Simulation summary

We ran r2SCAN+rVV10 on hexagonal Ti₂Nb₇WSe₁₆ (P-6m2) (remark: the magnetic order is undecided) and found that its largest atomic moment is 0.74 μB, its magnetisation is 0.03 T, its size of the spin polarisation at Fermi level is 38 % and its lead of parallel spins over the best other order is 3 meV per magnetic atom.